HfZrS2Te2 (space group P-3m1), +1.5% biaxial strain in the (0001) plane / r²SCAN / average DOS within approximately ±0.2 eV of the Fermi level 0.272 states/eV per atom
C1 Ga1 Nb1 Zr1 (space group P3̄m1) / LDA / average DOS within approximately ±0.2 eV of the Fermi level 0.290 states/eV per atom